Calculated properties

We ran ωB97M(2)//PBE0-D3(BJ) on the gas-phase reaction TiCpBr3 → TiCpBr2 + Br and found that its enthalpy of bond dissociation at 298 K is 301.8 kJ/mol.

When the gas-phase reaction Cu(acac)(SMe2) → Cu(acac) + Me2S (acac: acetylacetonato) is calculated with CCSD(T)//PBE0-D3(BJ), the enthalpy of bond dissociation at 298 K is 125.8 kJ/mol.

We ran ωB97M(2)//PBE0-D3(BJ) on the gas-phase reaction LaCp3(SMe2) → LaCp3 + Me2S (remark: not checked against measurements) and found that its enthalpy of bond dissociation at 298 K is 72.2 kJ/mol.

We ran r2SCAN-D4//PBE0-D3(BJ) on the gas-phase reaction CoCp(C2H4)(CO) → CoCp(C2H4) + CO (remark: this method missed its lab check) and found that its enthalpy of bond dissociation at 298 K is 177.2 kJ/mol.

We ran ωB97M(2)//PBE0-D3(BJ) on the gas-phase reaction Ga(NMe2)(OiPr)2 → Ga(OiPr)2 + NMe2 (remark: not checked against measurements) and found that its enthalpy of bond dissociation at 298 K is 314.4 kJ/mol.

When the gas-phase reaction InCl2(OH) → InCl(OH) + Cl is calculated with ωB97M(2)//PBE0-D3(BJ) (remark: not checked against measurements), the enthalpy of bond dissociation at 298 K is 363.8 kJ/mol.

When the gas-phase reaction SbH2(NEt2) → SbH2 + NEt2 is calculated with ωB97M(2)//PBE0-D3(BJ) (remark: not checked against measurements), the enthalpy of bond dissociation at 298 K is 205.8 kJ/mol.

We ran r2SCAN-D4//PBE0-D3(BJ) on the gas-phase reaction HfCp(NEtMe)3 → HfCp(NEtMe)2 + NEtMe (remark: not checked against measurements) and found that its enthalpy of bond dissociation at 298 K is 347.4 kJ/mol.